Computed values

When O-site F complexed with O-site F in theta-Al₂O₃ (#12) (charge -1, spin 1/2, on the O site with 3 Al at a mean 1.83 Å and the O site with 3 Al at a mean 1.79 Å, about C1 symmetry, nucleus: O with 3 Al at 1.75 to 1.90 Å, 3.06 Å from the atom with the most spin) is calculated with HSE06, the p-projected spin magnetization within the atom's PAW sphere is 0.021 electrons.

When Ga-site Fe complexed with interstitial F in wurtzite GaN (spin magnetic moments of 3 and 4 μB in charge states +1 and 0, respectively, metastable in charge state 0) is calculated with DD-r²SCAN (remark: the same atoms are lower as another defect; may be a broken-symmetry spin state; the pair isn't bound at some charges), the configuration coordinate displacement ΔQ for the +1/0 transition is 2.27 amu^½ Å and the largest atomic displacement between the +1 and 0 charge states is 0.31 Å.